With r2SCAN, we obtain for the (0 1 0) TiMo2 surface in No. 69 (11.4 Å thick layer) (remark: doubtful: it includes the strain energy of another functional's geometry) a γ_surf of 2.6 J/m². Calculations on HgBa2CuO4 in P4/mmm with r2SCAN yield a density of states N(E) averaged over approximately E_F ± 0.4 eV of 0.102 states/eV per atom.